| formula | space group | theory | result |
|---|---|---|---|
| Ca3PI3 | Pm-3m | r²SCAN+rVV10 | calculated energy band gap 1.60 eV |
| ZrAl6 | Cmmm | PBEsol | heat of formation -0.27 eV/atom |
| Zr3AuO | Cmcm | r2SCAN | V/N 17.5 Å³ per atom |
| Ti2CH2 | P-3m1 | r2SCAN | heat of formation -0.84 eV/atom |